According to DFT-PBEsol, ordered ZnS₀.₇₅Te₀.₂₅ in Cm ((001) in-plane biaxial strain of -3%) has an electron effective mass of 0.16 electron masses.
At the GFN1-xTB (tight binding) level, MoSSe₇W₃ in P3m1 ((0001) in-plane biaxial strain of +2%) shows an electron effective mass of 0.62 electron masses.